{"compound": "Fe3B2", "space_group": "P4/mbm", "system": "at 3 GPa", "method": "DFT (PBEsol)", "lattice constant a [Å]": 5.417, "density [g/cm³]": 7.587, "mean distance to the nearest neighbour [Å]": 2.024, "shortest distance from Fe to its first shell of neighbours [Å]": 2.131, "longest distance from Fe to its first shell of neighbours [Å]": 2.156, "change in volume [%]": -1.120}